crystal, symmetry, system, experiment, theory, remark, WF [eV]
InGaAlSb3, Imm2, "(100) surface, 6.6 Å film", -, PBEsol, doubtful, 4.64
V, -, "(110) film, about 11 Å thick, with Mn for the outermost V", -, PBE, -, 4.39
NbMoN2, P63/mmc, "(11-20) surface, 4.3 Å film", -, PBE, -, 3.76
Fe2SiP, "Pmc21, #26", "(010) slab, 5.9 Å film", -, PBEsol, doubtful, 4.42
NiTiGe2, "Pmn21, #31", "(100) slab, 5.8 Å film", -, r²SCAN, -, 4.55
SnZrO4, "I41/amd, #141", "(001) slab, 5.2 Å film", -, PBEsol, -, 6.29
Ti, Fm-3m, "(110) surface, 14.3 Å film", "Ti (hcp, P63/mmc): work function 4.33 eV", r²SCAN, -, 3.29
Al, -, "slab cut parallel to the (0001) plane, about 12 Å thick, with Co for the outermost Al", -, revPBE, doubtful, 4.09
anti-CdI2-type Ag2F, -, "(11-20) slab, 5.9 Å film", -, r²SCAN, -, 4.62
ReMoS4, "Pm, #6", "isolated sheet, 2 layers", -, LDA+SOC, -, 4.70
PtSrAs, "P63/mmc, #194", "(11-20) slab, 6.5 Å film", -, r²SCAN, -, 3.63
Sn3Pt2, "P63/mmc, #194", "(0001) slab, 6.5 Å film", -, LDA, -, 4.14
LaIrP, I41md, "(110) surface, 7.3 Å film", -, PBEsol, -, 3.50
TaZrCN, "R3m, #160", "(11-20) slab, 9.6 Å film", -, MS2, -, 3.29
WS2, -, "Sb-for-S substitution in a sheet, under -2% of biaxial strain in its plane, 1 in 24", -, RPBE, doubtful, 5.29
VTiO4, "P-421m, #113", "(100) slab, 6.8 Å film", -, PBEsol, -, 5.36